Computed values

When Al1 Ga2 N3 (space group P3m1) (+1% (0001) biaxial strain) is calculated with DFT (PBE), the mean electron effective mass is 0.19 m_e.

We ran r2SCAN meta-GGA on PbSi3O8 (space group Immm) (remark: doubtful: the cell and its end members may not have kept one structure) and found that its energy of mixing from PbO2 and SiO2 in the P42/mnm structure is 221.6 meV/atom.